DFT results

Within r2SCAN, a neutral Pd vacancy in PdAu (space group R-3m) (32-atom cell) (remark: doubtful) is found to have a density of states within about 0.4 eV of the Fermi energy of 0.603 states/eV per atom.
A Ta atom occupying a W lattice site (TaW) (site 3 of 4) in ordered WS₀.₇₅Te₁.₂₅ (space group Pm, No. 6) (25% Ta) was studied in LDA, where its density of states within about 0.4 eV of the Fermi energy equals 0.370 states/eV per atom.
Within PBE, ScGeSbTe4 (space group Cm) (remark: doubtful) is found to have a density of states within about 0.4 eV of the Fermi energy of 0.121 states/eV per atom.
Within PBEsol, a Sc atom occupying a Lu lattice site (ScLu) in B2 LuIr (12.5% Sc) (remark: doubtful) is found to have a density of states within about 0.4 eV of the Fermi energy of 0.420 states/eV per atom.
AlB2-type YB₂ was studied in PBE, where its density of states within about 0.4 eV of the Fermi energy equals 0.327 states/eV per atom.
An O atom occupying a N lattice site (ON) (site 2 of 3) in ordered Hf₀.₂Ti₀.₈N (space group R3̄m, No. 166) (5% O) was studied in PBEsol, where its density of states within about 0.4 eV of the Fermi energy equals 0.384 states/eV per atom.
Within SCAN, Hf₂Ti₂AlN₃ (space group P6₃/mmc, No. 194) is found to have a density of states within about 0.4 eV of the Fermi energy of 0.264 states/eV per atom.
Within PBEsol, a 2D slab of NbSn₂Se₆ is found to have a density of states within about 0.4 eV of the Fermi energy of 0.318 states/eV per atom.